Simulation summary

DFT (PBEsol) run on Bi1 N2 U2 (101) (I4/mmm), 3.7 Å film finished: magnetic moment = 0.61 μB per atom
DFT-LDA run on Cd4 S1 Se3 (Amm2), neutral cadmium-site vacancy (next to 4 Se), 32-atom cell (remark: doubtful: the moment doesn't fit the electron count, so bands are partly filled on this k-mesh) finished: net spin magnetic moment per cell = 0.557 μ_B, maximum site-projected spin moment = 0.111 μ_B
rev-vdW-DF2 run on Bi2Sb4SeTe8 (Cm), sheet, 1 layer (remark: doubtful) finished: VBM depth below vacuum = 5.26 eV
DFT (PBEsol) run on C1 S1 Sc1 Y1 (11-20) (R3m), 3.6 Å film finished: VBM depth below vacuum = 3.52 eV